DFT results

Sr3PdSn3Bi2, (10-10) thin film, slab thickness of about 14 Å, indexed in the ordered cell, Sr atoms nearest the surface replaced with Eu by PBEsol → E_vac − E_F 3.2 eV
NiCu3 (Pmmn, no. 59), (0 0 1) facet, 8.6 Å thin film by HSE06 → E_vac − E_F 4.7 eV
TaNi5 (C2/m), (100) surface, 7.6 Å film by optB88-vdW (remark: doubtful) → E_vac − E_F 4.5 eV
KRh2P2 (I4/mmm), (100) surface, 7.8 Å film by HSE06 → E_vac − E_F 4.4 eV
ZrGe3, (001) thin film, t ≈ 10 Å, outermost Zr atoms replaced with Y by PBEsol → E_vac − E_F 4.0 eV
TaCo4Al5 (P4/mmm, no. 123), (1 1 0) facet, 8.0 Å thin film by mBEEF → E_vac − E_F 4.8 eV
BaPt3As (Cmcm, no. 63), (1 1 0) facet, 10.9 Å thin film by r²SCAN → E_vac − E_F 3.5 eV
Sc2BiS (R-3m, no. 166), (11-20) facet, 5.7 Å thin film by HSE06 → E_vac − E_F 3.8 eV
Ti2AgAl3 (P3m1, no. 156), (11-20) facet, 8.7 Å thin film by rMS-RPBEl → E_vac − E_F 3.6 eV
CaPdCuGa (R3m, no. 160), (11-20) facet, 12.8 Å thin film by PBEsol → E_vac − E_F 3.9 eV
NbIr3 (P63/mmc), (10-10) surface, 9.6 Å film by PBEsol → E_vac − E_F 4.7 eV
Fe2Al (P-3m1), (0001) surface, 5.1 Å film by PBEsol+SOC → E_vac − E_F 4.5 eV
CaRhSi (P4/nmm, no. 129), (1 0 0) facet, 4.1 Å thin film by LDA → E_vac − E_F 3.6 eV
Pd2NiAu (P4/mmm, no. 123), (1 1 0) facet, 7.9 Å thin film by HSE06 (remark: doubtful: the cells may be in different spin or electronic states, so their differences needn't come from the stated change) → E_vac − E_F 4.8 eV
BaAgSi, (11-20) film, about 11 Å thick (on the ordered crystal's own axes), with Au for the outermost Ag by PBEsol → E_vac − E_F 3.3 eV
ScHfCu (I4mm, no. 107), (1 1 0) facet, 4.4 Å thin film by BLYP → E_vac − E_F 2.5 eV
La2NiAu2 (C2/m, no. 12), (0 1 0) facet, 6.0 Å thin film by r2SCAN+rVV10 → E_vac − E_F 3.3 eV
TiVWMn (F-43m, no. 216), (1 1 0) facet, 10.6 Å thin film by r²SCAN → E_vac − E_F 4.6 eV
MgY2S3 (P-3m1, no. 164), (10-10) facet, 9.8 Å thin film by HSE06 → E_vac − E_F 3.7 eV
NiBi2 (Pa-3, no. 205), (1 1 0) facet, 9.2 Å thin film by HISS → E_vac − E_F 4.2 eV
RhGaSe3, Ga-site Zn (Zn_{Ga}) in a sheet, 1/4 substitution by r²SCAN (remark: doubtful) → E_vac − E_F 5.8 eV
Zr2BTe (P63/mmc, no. 194), (11-20) facet, 7.2 Å thin film by PBEsol → E_vac − E_F 3.7 eV
Mg2LaZn2Sn2 (R-3m, no. 166), (11-20) facet, 7.0 Å thin film by r2SCAN+SOC → E_vac − E_F 3.7 eV
SrMg4Ag2 (P42/mnm), (001) surface, 6.8 Å film by vdW-DF-C09 → E_vac − E_F 2.8 eV
SrIrNiSb2 (P4/nmm, no. 129), (1 0 0) facet, 6.8 Å thin film by r²SCAN → E_vac − E_F 3.8 eV
Ta3WMo2 (Cmmm), (100) surface, 4.6 Å film by r²SCAN → E_vac − E_F 4.7 eV
PtCuZn3 (C2/c), (001) surface, 6.5 Å film by HSE06 → E_vac − E_F 4.6 eV
TaRuRhGa (I-4m2, no. 119), (1 0 0) facet, 8.2 Å thin film by HISS → E_vac − E_F 4.7 eV
Ti3Ir2Pt, (101) thin film, ~11 Å thick ({301} of the parent tetragonal lattice), outermost Ir replaced by Ni by PBEsol → E_vac − E_F 4.4 eV
Y3ZnGa2 (P4/mmm), (110) surface, 9.9 Å film by HSE06 → E_vac − E_F 3.6 eV
Mo2ReS4Se2 (Cm, no. 8), 2D slab, 1 ML by r2SCAN+D3(BJ) → E_vac − E_F 4.1 eV
Pd7Ag2, (10-11) thin film, slab thickness ca. 11 Å, Miller indices {311} in the underlying cubic lattice, Cd substitution at the outermost Ag positions by HSE06 → E_vac − E_F 4.7 eV